Computed values

formula, space group, case, functional, calculated band gap [eV]
cubic TiVMoCu intermetallic, F4̄3m, -, M06-SX, 0.0
TiIrPtFe, Pmmm, -, optB88-vdW, 0.0
orthorhombic zirconium titanium nitride (ZrTiN₂), Pmma, -, r2SCAN, 0.0
rhombohedral sodium tantalum bismuth oxide (Na₂TaBiO₆), R3, -, PBEsol, 1.3
Cu4Ni2Sn3Sb3, R32, "+3% biaxial strain in the (11-20) plane, other dimensions held", HISS, 0.0
Ca2Co4B4ON, Cmmm, +2.4% uniaxial strain along [100], PBEsol, 0.0
Rb3AgTe, P63/m, -, HSE12s, 0.0
Cs3TaTe2Po2, Fmm2, -, PBEsol+SOC, 1.1
cubic InB₃N₄, P4̄3m, -, RS-DDH, 4.8
rhombohedral Mg₄RhPd₂Au intermetallic, R3̄m, [0001] axis strained uniaxially by -2%, HISS+SOC, 0.0
tetragonal MgNaAgSnS₄, I4̄, -, TASK, 2.6
PbGe4SeTe4, I4/mmm, -, HISS, 0.7